Calculated properties

At the r²SCAN level, monoclinic Ag1 Ge1 O5 Sn1 in C2/c, no. 15 shows a calculated band gap of 0.86 eV.

At the r²SCAN level, trigonal Li1 Nb1 S1 Se1 in P-3m1, no. 164 shows a calculated band gap of 0.72 eV.

At the HSE06 level, monoclinic C14H15FeNO2 in P21, no. 4 shows a calculated band gap of 4.60 eV.

At the r²SCAN level, monoclinic Co8 Fe2 Ni1 in C2/m, no. 12 shows a calculated band gap of 0.00 eV.

According to HSE06, orthorhombic Au1 Ba4 S3 in Pmmm, no. 47 has a calculated band gap of 0.00 eV.

According to HSE06, monoclinic C1 Cl1 Np1 in C2/m, no. 12 has a calculated band gap of 0.45 eV.

According to r²SCAN, orthorhombic Au1 La1 Pt1 in Pmma, no. 51 has a calculated band gap of 0.00 eV.

At the HSE06 level, orthorhombic Bi1 La3 Te6 in Cmc21, no. 36 shows a calculated band gap of 1.07 eV.

At the HSE06 level, AgBiF4 in I41/amd shows a calculated band gap of 4.78 eV.

According to r²SCAN, tetragonal Mg1 Rh3 Zn2 in P4/mmm, no. 123 has a calculated band gap of 0.00 eV.

At the HSE06 level, La4GaTe3 in P2/c shows a calculated band gap of 0.00 eV.

At the HSE06 level, hexagonal K2 O3 Os1 in P63/m, no. 176 shows a calculated band gap of 3.22 eV.